{"formula": "gas-phase dissociation NHSiMe3 → SiMe3 + NH", "case": "parent molecule: trimethylsilylaminyl radical", "xc": "PBE0-D3(BJ)//ωB97X-D3(BJ)", "remark": "not checked against measurements", "bond dissociation energy at 0 K [eV]": 3.82}